{"formula": "AlVC2", "sg": "P3m1", "xc": "PET-OMat-S (machine-learned potential)", "E_form [eV per atom]": 0.1}
{"formula": "tetragonal Fe3Ag3Sb2", "sg": "No. 99", "xc": "r2SCAN", "computed bandgap energy [eV]": 0.0}
{"formula": "tetragonal Fe6GaSn", "sg": "No. 123", "case": "at 15 GPa", "xc": "CHGNet 0.3.0 (machine-learned potential)", "volume per atom [Å3/atom]": 12}
{"formula": "orthorhombic Eu2MoB2", "sg": "No. 62", "xc": "PBE+U", "net magnetization [Bohr magnetons per atom]": 2.8}
{"formula": "HfGeSi4N8", "sg": "Pm", "case": "+1.2% biaxial strain in the (001) plane", "xc": "PBEsol", "unit cell dimension a [angstrom]": 7.897, "unit cell dimension b [angstrom]": 3.052, "lattice parameter c [angstrom]": 7.814, "density [g/cm³]": 4.748, "mean nearest-neighbour distance [angstrom]": 1.766, "minimum first-shell distance around Hf [angstrom]": 1.949}
{"formula": "monoclinic TaMo5N6", "sg": "No. 12", "case": "+2% (001) biaxial strain", "xc": "LDA", "unit cell dimension a [angstrom]": 14.97, "unit cell dimension b [angstrom]": 2.886, "lattice parameter c [angstrom]": 5.575, "density [g/cm³]": 10.27, "mean nearest-neighbour distance [angstrom]": 2.158, "minimum first-shell distance around N [angstrom]": 2.148}
{"formula": "trigonal In4Te2SeS", "sg": "No. 156", "case": "ε = +1% along [11-20], all other strain components zero", "xc": "PET-OMat-S+D3(BJ) (machine-learned potential)", "strain energy [meV/atom]": 0.537, "σ_uniaxial (tensile > 0) [GPa]": 0.546}
{"formula": "GaBiO4", "sg": "P3121", "case": "+1.5% biaxial strain in the (0001) plane", "xc": "PBE", "strain energy [meV/atom]": 0.365, "average in-plane stress (σ_xx + σ_yy)/2 (tensile > 0) [GPa]": 0.483}
{"formula": "tetragonal KLaRuO4", "sg": "No. 107", "case": "+4.5% (001) biaxial strain", "xc": "r2SCAN", "total density of states (TDOS) at E_F [states/eV per atom]": 0.836, "strain energy [meV/atom]": 45.78, "average in-plane stress (σ_xx + σ_yy)/2 (tensile > 0) [GPa]": 10.03}
{"formula": "NbS2Br2", "case": "sheet", "xc": "PBEsol", "ionization energy [eV]": 5.5}
{"formula": "ilmenite-type MgGeO3", "sg": "No. 148", "xc": "SevenNet-0 (machine-learned potential)", "elastic stiffness coefficient c44 [GPa]": 69.45, "Poisson's ratio ν_H in the Hill approximation": 0.287, "longitudinal wave speed c_L in a polycrystal [km s⁻¹]": 7.673, "transverse acoustic velocity v_T in polycrystalline form [km s⁻¹]": 4.194, "θ_D from elastic constants [K]": 644.0, "experiment": "longitudinal speed of sound 7.97 km/s (ilmenite structure, polycrystal), transverse speed of sound 4.21 km/s (ilmenite structure, polycrystal)"}
{"formula": "GaGe2BiSe5", "sg": "P3m1", "xc": "PBEsol", "D(E) averaged from about 0.2 eV below to about 0.2 eV above E_F [states/eV per atom]": 0.282}
{"formula": "ZrVCSi", "sg": "R3m", "xc": "r2SCAN", "E_form [eV per atom]": -0.5}
{"formula": "Na2PdC2", "sg": "P-3m1", "case": "+2.4% biaxial strain in the (0001) plane, other dimensions held", "xc": "PBEsol", "mean nearest-neighbour distance [angstrom]": 1.978, "minimum first-shell distance around C [angstrom]": 1.271, "d_max from C to its first coordination shell [angstrom]": 1.271}
{"formula": "rhombohedral Fe4Co", "sg": "No. 166", "case": "-3.6% (0001) biaxial strain", "xc": "PBEsol", "remark": "doubtful", "D(E) averaged from about 0.2 eV below to about 0.2 eV above E_F [states/eV per atom]": 1.522, "strain energy [meV/atom]": 66.36, "average in-plane stress (σ_xx + σ_yy)/2 (tensile > 0) [GPa]": -32.46}
{"formula": "orthorhombic Ga2AlAs3", "sg": "No. 44", "case": "+0.8% [010] uniaxial strain", "xc": "GFN1-xTB (tight binding)", "strain energy [meV/atom]": 0.352, "σ_uniaxial (tensile > 0) [GPa]": 0.598}